monoclinic HfO2 in P21/c, C on O's site next to C on O's site, charge -1, spin 1/2, on the O site with 4 Hf at a mean 2.20 Å and the O site with 3 Hf at a mean 2.08 Å, about C1 symmetry, nucleus: Hf with 5 O at 2.03 to 2.46 Å and 2 C at 2.12 to 2.17 Å, 2.17 Å from the atom with the most spin / PBEsol on HSE06 geometries / atomic spin population (Voronoi partitioning) 0.019 electrons
C in Fd-3m, interstitial C next to interstitial C, charge -1, spin 1/2, about C1 symmetry, nucleus: C with 4 C at 1.55 to 1.56 Å, 4.39 Å from the atom with the most spin / r2SCAN on HSE06 geometries / atomic spin population (Voronoi partitioning) 0.017 electrons